DFT results

At the DFT-PBE level, LaY3Al4O12 in Im-3m shows a formation enthalpy of -3.23 eV per atom.
At the DFT-PBEsol level, KNaAu4 in P63mc (remark: doubtful: it includes the strain energy of another functional's geometry) shows a formation enthalpy of -0.24 eV per atom.
According to revPBE+D3, a 2D sheet of β-GaSe (1L) (remark: doubtful: it includes the strain energy of another functional's geometry) has a formation enthalpy of -0.57 eV per atom.
At the DFT-PBE level, N-phase NbNaO₃ (remark: doubtful: it includes the strain energy of another functional's geometry) shows a formation enthalpy of -2.49 eV per atom. When NbNaO3 (rhombic, Pbcm) is measured, the formation enthalpy is -1325 kJ/mol (298 K).
According to DFT-PBEsol, Hf₃Si₂ in P4/mbm has a formation enthalpy of -0.87 eV per atom.
At the DFT-r2SCAN level, ScAlN2 in C2/m (remark: doubtful: it includes the strain energy of another functional's geometry) shows a formation enthalpy of -1.68 eV per atom.
According to DFT-PBEsol, ZrAsP in Pmc2₁ has a formation enthalpy of -0.98 eV per atom.
According to PET-OMat-S+D3(BJ) (machine-learned potential), Zn₅CdSe₅Te in Cm has a formation enthalpy of -0.58 eV per atom.